shorted capacitor of wurtzite Al0.67Sc0.33N (0001) on Ti-ended TiN(111) and under W(110), 8 cation planes thick, ordered alloy with zigzag chains of the rarer cation, rock-salt TiN and bcc W strained to fit the film, abrupt single-domain model, at the bottom electrode
functional: TASK on r2SCAN+rVV10 geometries
remark: the same calculation in r2SCAN+rVV10 missed its lab check; the bottom electrode is strained by up to 5.6%; includes any change in the interface's bonding
n-type SBH difference between polarization states (away from minus toward the electrode): -1.23 eV

a shorted capacitor of wurtzite Al0.67Sc0.33N (0001) between Pt(111) electrodes, 8 cation planes thick, ordered alloy with zigzag chains of the rarer cation, fcc Pt strained to fit the film, single domain, with In in place of all the outermost cations at its top interface, at the bottom electrode
functional: LDA on r2SCAN+rVV10 geometries
remark: the same calculation in r2SCAN+rVV10 missed its lab check; a band edge is near the Fermi level in r2SCAN+rVV10, so carriers may spill into the film; an interface reacted; includes any change in the interface's bonding
n-type SBH difference between polarization states (away from minus toward the electrode): -0.02 eV

shorted thin-film capacitor of wurtzite-structured Al$_{0.67}$Sc$_{0.33}$N(0001) with Ti-terminated TiN(111) as top and bottom electrodes, 8 cation planes thick, ordered alloy with zigzag chains of the rarer cation, rock-salt TiN strained to fit the film, abrupt single-domain model, with Pt in place of the metal of the electrode's first plane at its top interface, at the top electrode
functional: TASK on r2SCAN+rVV10 geometries
remark: the same calculation in r2SCAN+rVV10 missed its lab check; the electrode is strained by up to 5.6%; an electrode reconstructed; includes any change in the interface's bonding
n-type SBH difference between polarization states (away from minus toward the electrode): -0.67 eV

shorted TiN/PbZr$_{0.5}$Ti$_{0.5}$O$_{3}$/TiN ferroelectric capacitor (tetragonal P4mm film, all layers (001)-oriented), 16 cation planes thick, ending in (Zr,Ti)O2 below and PbO above, ordered alloy, rock-salt TiN strained to fit the film, abrupt single-domain model, at the top electrode
functional: r2SCAN+rVV10
remark: this method missed its lab check; the electrode is strained by up to 5.5%; sensitive to spin; carriers spilled into the film in r2SCAN+rVV10, so barriers and fields reflect a pinned band edge, not the interface; electrons in the film probably pin an interface's barrier; includes any change in the interface's bonding
n-type SBH difference between polarization states (away from minus toward the electrode): -0.37 eV

tetragonal P4mm PbZr$_{0.5}$Ti$_{0.5}$O$_{3}$(001) ferroelectric capacitor with Ir(001) electrodes under short-circuit boundary conditions, 16 cation planes thick, ending in (Zr,Ti)O2 below and PbO above, ordered alloy, fcc Ir strained to fit the film, abrupt single-domain model, at the bottom electrode
functional: TASK on r2SCAN+rVV10 geometries
remark: the same calculation in r2SCAN+rVV10 missed its lab check; a band edge is near the Fermi level in r2SCAN+rVV10, so carriers may spill into the film; includes any change in the interface's bonding
n-type SBH difference between polarization states (away from minus toward the electrode): 1.11 eV

a shorted capacitor of polar (Pca21) Hf0.5Zr0.5O2 (001) between O-ended RuO2(100) electrodes, 8 cation planes thick, ordered alloy, rutile RuO2 strained to fit the film, abrupt single-domain model, polarization counted from cubic fluorite, with 1/2 O removed and 1/2 F added for each outermost cation at its top interface, at the bottom electrode
functional: r2SCAN+rVV10
remark: this method missed its lab check; an electrode reconstructed; sensitive to spin; includes any change in the interface's bonding
n-type SBH difference between polarization states (away from minus toward the electrode): 1.60 eV
effective electrode screening length (λ$_{eff}$): 0.193 angstrom

a shorted capacitor of polar (Pca21) HfO2 (001) between W(110) electrodes, 8 cation planes thick, bcc W strained to fit the film, abrupt single-domain model, polarization counted from cubic fluorite, with 1/2 O added for each outermost cation at its top interface, at the bottom electrode
functional: LDA on r2SCAN+rVV10 geometries
remark: the same calculation in r2SCAN+rVV10 missed its lab check; includes any change in the interface's bonding
n-type SBH difference between polarization states (away from minus toward the electrode): -0.45 eV

a shorted capacitor of polar (Pca21) Hf0.5Zr0.5O2 (001) between Ta-ended TaN(111) electrodes, 8 cation planes thick, ordered alloy, rock-salt TaN strained to fit the film, abrupt single-domain model, polarization counted from cubic fluorite, with 1 O removed for each outermost cation at its top interface, at the top electrode
functional: LDA on r2SCAN+rVV10 geometries
remark: the same calculation in r2SCAN+rVV10 missed its lab check; an electrode reconstructed; includes any change in the interface's bonding
n-type SBH difference between polarization states (away from minus toward the electrode): 0.81 eV